DFT results

- Sc$_{3}$Co$_{2}$Ga (space group #123), spins ferromagnetic: r2SCAN meta-GGA (remark: doubtful: it includes the strain energy of another functional's geometry) formation enthalpy -0.5 eV per atom
- zirconium ditelluride (space group #186), +1.2% uniaxial strain along [11-20]: HSE06+D3(BJ) calculated energy band gap 0.0 eV
- CuInSn2O6 (space group R3): r2SCAN meta-GGA theoretical density 6.840 g/cc, ⟨d$_{NN}$⟩ 2.047 Å, lattice constant a 5.405 Å, c lattice constant 14.73 Å, Sn-site bond length averaged over the 6 nearest neighbours 2.089 Å
- SiGe$_{4}$C$_{3}$ (space group #121), +4.5% biaxial strain in the (100) plane: vdW-DF strain energy E$_{s}$ 41.86 meV per atom, average in-plane stress (tensile positive) 8.861 GPa